C2H9MnNO7P2 (Cc)
functional: r²SCAN+U+rVV10
mean Bader charge on nitrogen atoms: -1.11 e
mean Bader charge on hydrogen atoms: 0.37 e
mean Bader charge on manganese atoms: 1.63 e
mean Bader charge on carbon atoms: -0.34 e
mean Bader charge on phosphorus atoms: 3.68 e
mean Bader charge on oxygen atoms: -1.51 e